{"compound": "NiAs-type CrTe", "space_group": "P63/mmc", "method": "r²SCAN", "density of states within about 0.2 eV of the Fermi level [states/eV per atom]": 0.366, "mean Fermi velocity [10⁵ m/s]": 4.163, "spin polarisation near the Fermi level [%]": 99.84, "largest spin moment on one atom [μB]": 3.856, "experimental value": "ordered moment 2.45 μB (NiAs type, for Cr)"}
{"compound": "orthorhombic Ag2 Au1 Bi2", "space_group": "Cmce, no. 64", "system": "+2.4% biaxial strain in the (100) plane, other dimensions held", "method": "PBEsol", "remark": "doubtful", "density of states within about 0.2 eV of the Fermi level [states/eV per atom]": 0.427}
{"compound": "tetragonal Al1 Ni2 Si1", "space_group": "P4/mmm, no. 123", "method": "LDA (VWN)", "density of states within about 0.2 eV of the Fermi level [states/eV per atom]": 0.273, "mean Fermi velocity [10⁵ m/s]": 7.833}
{"compound": "trigonal Se6 Sn2 V1", "space_group": "P3̄m1, no. 164", "system": "+1.12% shear strain between [11-20] and [0001]", "method": "PBE+D3(BJ)", "density of states within about 0.2 eV of the Fermi level [states/eV per atom]": 0.365, "spin polarisation near the Fermi level [%]": 69.03, "largest spin moment on one atom [μB]": 1.451, "energy relative to the unstrained cell [meV/atom]": 0.112, "shear stress [GPa]": 0.136}
{"compound": "Mn2NiAuSb2", "space_group": "R3m", "method": "PBEsol", "density of states within about 0.2 eV of the Fermi level [states/eV per atom]": 0.286, "spin polarisation near the Fermi level [%]": 24.39, "largest spin moment on one atom [μB]": 3.861}
{"compound": "cubic La1 Zn1", "space_group": "Pm3̄m, no. 221", "method": "PBEsol", "density of states within about 0.2 eV of the Fermi level [states/eV per atom]": 0.997, "mean Fermi velocity [10⁵ m/s]": 4.431, "shear modulus (Hill average) [GPa]": 27.27, "Young's modulus (Hill average) [GPa]": 69.90, "elastic constant C11 [GPa]": 73.99, "elastic constant C12 [GPa]": 42.99}
{"compound": "Ni2Cu5", "space_group": "R-3m", "system": "+2.4% biaxial strain in the (0001) plane, other dimensions held", "method": "r²SCAN", "density of states within about 0.2 eV of the Fermi level [states/eV per atom]": 0.535}
{"compound": "monoclinic Ge1 Pt4 Si3", "space_group": "Pm, no. 6", "system": "+1% uniaxial strain along [100]", "method": "LDA", "density of states within about 0.2 eV of the Fermi level [states/eV per atom]": 0.235, "energy relative to the unstrained cell [meV/atom]": 0.769, "uniaxial stress, positive in tension [GPa]": 1.512}